{"compound": "brownmillerite Sr2In2O5", "space_group": "Ima2, #46", "system": "phosphorus dopant on an oxygen site (site 1 of 3), 1 of 20 replaced", "method": "GW (G0W0 from r2SCAN)", "calculated gap between filled and empty levels [eV]": 1.003}
{"compound": "Zn8S4Se3Te", "space_group": "P3m1, #156", "system": "phosphorus dopant on a sulfur site (site 3 of 4), 1 of 12 replaced", "method": "PBEsol", "remark": "doubtful", "net spin moment of the cell [μB]": 0.496, "largest spin moment on one atom [μB]": 0.067}
{"compound": "Ti2RuB2(1 0 0) slab", "space_group": "P4/mbm, #127", "system": "film 8.7 angstroms in thickness", "method": "r²SCAN", "mean distance to the nearest neighbour [Å]": 2.093, "distance between the film's outermost nuclei [Å]": 7.755, "shortest distance between two atoms [Å]": 1.741}
{"compound": "gamma-nickel orthosilicate", "system": "gold dopant on a nickel site, 1 of 16 replaced", "method": "mBEEF", "net spin moment of the cell [μB]": 31, "largest spin moment on one atom [μB]": 1.673}